sanguite (KCuCl<sub>3</sub>) by r2SCAN+rVV10 -> single-crystal elastic constant C44 11.0 GPa, single-crystal elastic constant C55 8.9 GPa, single-crystal elastic constant C66 8.8 GPa, single-crystal elastic constant C15 -1.1 GPa, single-crystal elastic constant C25 0.5 GPa, single-crystal elastic constant C35 -5.4 GPa